r²SCAN run on silver metagermanate (110) surface (Cmc2_1), Ag-terminated, with O beneath finished: Δz of surface Ag (positive away from the slab center) = -0.53 Å
r²SCAN run on B2 ScCd (Pm-3m), (110) surface, ending in ScCd over ScCd finished: Δz of surface Cd (positive away from the slab center) = -0.01 Å, Δz of surface Sc (positive away from the slab center) = -0.03 Å
r²SCAN run on Ba8IrPtAu2 (001) surface (P2/m), terminated by a half-occupied layer of Au, with 2 Ba beneath finished: Δz of surface Au (positive away from the slab center) = -0.13 Å
r²SCAN run on HoNiSi2 (Cmcm), (001) surface, ending in HoNiSi2 over HoNiSi2 finished: Δz of surface Ho (positive away from the slab center) = -0.05 Å, Δz of surface Ni (positive away from the slab center) = -0.01 Å, Δz of surface Si (positive away from the slab center) = 0.05 Å